Calculated properties

- SnGe3Si10 in No. 8, neutral Sn-on-Ge antisite (site 2 of 3), supercell of 28 atoms: PBEsol calculated HOMO-LUMO energy gap ΔEHL 0.156 eV